Computed values

| Crystal | Symmetry | System | Theory | Distance from the Pd atom to its nearest neighbour, Si (charge 0) [Å] | Displacement of the Pd atom from the lattice site (charge 0) [Å] | Distance from the Pd atom to its nearest neighbour, Si (charge -1) [Å] | Displacement of the Pd atom from the lattice site (charge -1) [Å] |
|---|---|---|---|---|---|---|---|
| diamond cubic Si | Fd-3m | Pd(Si) defect | DD-RSH-CAM | 2.31 | 0.26 | 2.32 | 0.20 |